Simulation summary

| Compound | Symmetry | System | Functional | Remark | Result | expt. |
|---|---|---|---|---|---|---|
| Na2Ga2GeS6 | Fdd2 | Pb substituting for Ge, 1 in 4 | sX-LDA | - | calculated maximum bandgap in the neighbourhood of the Fermi energy 2.483 eV; calculated energy gap between occupied and unoccupied states 2.483 eV | undoped Na2Ga2GeS6 (orthorhombic, Fdd2): band gap = 3.1 eV |
| Sc2SiTe | No. 166 | P replacing Si, 1 in 7 | LDA | doubtful: it includes the strain energy of another functional's geometry | energy of substitution -2.15 eV | - |
| ZrRu2Sn | No. 225 | Al replacing Sn, 1 in 8 | r2SCAN | - | energy of substitution -0.57 eV | - |
| (1 0 1) BaCaPb surface | No. 129 | 8.9 Å film | r2SCAN | - | average nearest-neighbor distance 3.299 Å; film thickness measured between the outermost atomic centers 8.273 Å; shortest nearest-neighbor distance 3.107 Å | - |
| NaRhSe2 | No. 166 | neutral antisite Rh on the Se sublattice, 28-atom cell | r2SCAN50 | - | calculated energy gap between occupied and unoccupied states 3.678 eV; M_tot per cell 1 μ_B; largest local magnetic moment (spin contribution) 1.152 μ_B | - |
| MoIr3 | P63/mmc | - | PBEsol+DMFT | - | maximum long-time d-shell magnetic moment in the paramagnetic phase 0.110 μ_B; highest instantaneous on-site magnetic moment of the d electrons 1.753 μ_B | - |
| MgLaSb2 | No. 129 | neutral Sb-site vacancy (8-fold site), 64-atom cell, from the pure elements | PBEsol | - | defect formation energy 1.52 eV | - |
| Nb4AlSiC2 | No. 187 | - | PBEsol | - | volume per atom 14.0 Å³ per atom | - |